First-principles data

- WNb2Zr in Fm-3m, (1 1 0) face: PBEsol surface energy 2.22 J/m2